Calculated properties

[MACE-MPA-0 (machine-learned potential)] Ag2GaPdSc4 (R-3m): bulk modulus = 73 GPa
[GGA-PBEsol] Cr2Ir3Ni3 (Fmmm): bulk modulus = 284 GPa
[MACE-MPA-0 (machine-learned potential)] Hf4S (Pm-3m): bulk modulus = 150 GPa
[GGA-PBEsol] CuS2Sc (I-42d): bulk modulus = 78 GPa
[GGA-PBEsol] BaCdNaSb (P4/nmm): bulk modulus = 25 GPa
[PET-MAD-S 1.6 (machine-learned potential)] C3SiVW (P3m1): bulk modulus = 225 GPa
[MACE-MPA-0 (machine-learned potential)] Al4FeTi3 (P4/mmm): bulk modulus = 132 GPa
[SevenNet-0 (machine-learned potential)] KO3Ru (P2_1/m): bulk modulus = 50 GPa
[PET-OMat-S (machine-learned potential)] AsBePSn (I2_12_12_1): bulk modulus = 65 GPa
[PET-OMat-S (machine-learned potential)] CoFe2Ni2Pt3 (R3m): bulk modulus = 202 GPa
[GGA-PBEsol] Pb3SnO (Pm-3m): bulk modulus = 62 GPa
[PET-OMat-S (machine-learned potential)] Cr4Mg2CAs (P-3m1): bulk modulus = 57 GPa
[EAM (force field)] Co2Ni2Cu (R3m): bulk modulus = 164 GPa
[PET-OMAD-S+D3(BJ) (machine-learned potential)] As2CdNa4 (R-3m): bulk modulus = 24 GPa
[MACE-MPA-0 (machine-learned potential)] CaGaPbPt2 (P4/nmm): bulk modulus = 69 GPa
[GGA-PBEsol] HfAuMn (I4mm), on the lattice of HfPdMn: bulk modulus = 180 GPa
[PET-OMAD-S (machine-learned potential)] Ag2InS2Se (Cc): bulk modulus = 60 GPa
[GGA-PBEsol] Cu3PS4 (P-43m): bulk modulus = 96 GPa
[MACE-MPA-0 (machine-learned potential)] CrPt6V (P4/mmm): bulk modulus = 253 GPa
[GGA-PBEsol] KAsH4 (C2): bulk modulus = 12 GPa
[HSE06] Co4Ta5W (P4/mmm) (remark: doubtful: a missing or small moment may come from starting with too little spin, or none): bulk modulus = 243 GPa
[MACE-MPA-0 (machine-learned potential)] Ag2AlCl6Na (R3), at 6 gigapascals (remark: doubtful): bulk modulus = 57 GPa
[PET-MAD-S 1.6 (machine-learned potential)] Sr5Ag (P4/mmm): bulk modulus = 14 GPa
[PET-MAD-S 1.6 (machine-learned potential)] Mg2Pb3GeSn2Te8 (C2/m): bulk modulus = 42 GPa
[vdW-DF2] OSn3Zr (Pm-3m): bulk modulus = 56 GPa
[PET-OMat-S (machine-learned potential)] Ag7Cu (Fmmm): bulk modulus = 89 GPa
[r²SCAN] BaHfO8Sb2 (P-3m1): bulk modulus = 64 GPa
[GFN1-xTB (tight binding)] Mo2S8TaTi (P-6m2) (remark: doubtful: it relaxed to a cell whose proportions differ from the given one's by over 8%): bulk modulus = 56 GPa
[PET-OMAD-S (machine-learned potential)] Pt4Ta3 (I4/mmm): bulk modulus = 246 GPa
[r²SCAN] V2MoTiN4 (P-6m2): bulk modulus = 329 GPa
[GGA-PBEsol] Al2CrMnRh4 (P4/mmm): bulk modulus = 216 GPa
[r²SCAN] Sc2CoIn8 (P4/mmm): bulk modulus = 73 GPa